Simulation summary

Q: What does DFT-PBE give for AgLi [Pm-3m] (in the MgAg lattice)?
A: The DOS within ~0.2 eV of EF is 0.296 states/eV per atom, the mean Fermi velocity ⟨vF⟩ is 10.08 10⁵ m/s, the isotropically averaged Drude plasma energy is 6.742 eV and the direction-averaged resistivity scaling figure of merit (ρ0λ) is 11.64 10⁻¹⁶ Ω m².

Measurements on unstrained ScH2 (CaF2 type, Fm-3m) find a density of 2.851 g/cm³ (298 K).
Q: What does DFT-r2SCAN give for fluorite-type scandium(II) hydride ((001)-plane biaxial strain: +3%)?
A: The crystallographic density Dx is 2.763 g/cm^3, the mean nearest-neighbor separation is 2.094 angstrom, the shortest H–X distance (X in the first shell) is 2.094 angstrom, the longest H–neighbour distance in the first coordination sphere is 2.094 angstrom and the relative change in the (001) interplanar spacing is -2.006 %.